DFT results

O(2×1)/W(110) with threefold-hollow adsorption at θ_O = 0.5, surface W atom (bonded to 2 O and 10 W, and to O and Ru of the adsorbate; 1.0 Å below the adsorbate-free surface's top heavy atom; W-O 2.07 to 2.08 Å, W-W 2.66 to 3.57 Å, W-adsorbate O 2.15 Å, W-adsorbate Ru 2.54 Å) beside reacted RuO4 (split into O2Ru (on W) and 2 × O (on W)), surface concentration Γ = 0.88 nm⁻² by PBEsol ΔSCF on r2SCAN+rVV10 geometries (remark: its lab check passed, but had no case like this; other products may be lower) => W 4f7/2 core-level binding energy (CLBE, Fermi-level reference, aligned to one measured peak) 31.74 eV, W 4f7/2 BE shift from the substrate signal 0.35 eV